Computed values

When near-interfacial O_i defect in an a-Al2O3/a-InGaZnO4 stack (3.9 Å into the amorphous InGaZnO4 from interface 1, bonded to 1 Ga + 2 O at charge +2, bonded to 1 Ga + 2 In at charge -2) is calculated with r2SCAN (remark: one site in one model; the glass itself may hold the carrier; the same calculation in HSE06 missed its lab check), the transition level above valence band of amorphous InGaZnO4 (0/-2) is 0.78 eV.

When fluorine trapped by the zirconium vacancy in ZrN (Fm-3m) (F adjacent to 3 Zr and 4 N) is calculated with r2SCAN, the Bader charge of F is -0.76 e and the Bader volume of F is 9.6 Å³.

We ran r²SCAN ΔSCF on an O atom (neighbours Ga at 1.90 Å (which has 5 O), Zn at 1.91 Å (4 O), Zn at 2.01 Å (5 O), Zn at 2.22 Å (4 O)) in amorphous InGaZnO_x (In/Ga/Zn molar ratio 1/3/6) (defect-free, melt-quenched sample 4) (remark: not checked against measurements; a learned potential made the glass) and found that its core-level O 1s binding-energy shift (relative to its element's mean in the defect-free film) is 0.04 eV.

We ran r²SCAN-D4//ωB97X-D3(BJ) on the CO + Br⁻ channel of DEA to gaseous COBr (remark: not checked against measurements) and found that its thermochemical threshold energy at 0 K is -2.99 eV.

When AlN (wurtzite) ((0001) epitaxial film, biaxial strain of -1%, spatially uniform P reversal passing through hexagonal BN-like layers) is calculated with PBEsol, the spontaneous polarization (half the charge switched along c) is 138.8 μC/cm².

We ran LAK on Zr5Sb3As (P63/mcm) (r2SCAN structure) and found that its ballistic conductance per area (across the (0001) plane) is 0.491 ×10¹⁵ S/m², its ballistic conductance per area (across the (10-10) plane) is 0.369 ×10¹⁵ S/m², its ballistic conductance per area (across the (11-20) plane) is 0.372 ×10¹⁵ S/m² and its ballistic conductance per area (across the (10-11) plane) is 0.455 ×10¹⁵ S/m².

When Mo (Im-3m) ((111) biaxial tension, equal in-plane strains, zero out-of-plane normal stress) is calculated with r2SCAN, the volume change (at 0.8% biaxial strain) is 0.8 %, the volume change (at 2% biaxial strain) is 2.2 % and the volume change (at 4% biaxial strain) is 4.6 %.

When an O atom (bonded to 2 In and 1 Zn; 3.54 Å from the defect) at an O vacancy (charge 0; the missing O was bonded to 2 In and 2 Zn; nearest metals Zn at 1.7 Å, In at 2.0 Å, Zn at 2.3 Å, In at 2.5 Å and In at 3.2 Å) in amorphous In-Ga-Zn oxide (In:Ga:Zn = 3:1:2) is calculated with r2SCAN (remark: not checked against measurements; a learned potential made the glass; it may ionize in a larger cell; with the core hole its sign may differ), the initial-state O 1s binding-energy shift (relative to its element's mean in the defect-free film) is 0.05 eV and the initial-state O 1s binding-energy shift (relative to the same atom without the defect) is 0.16 eV.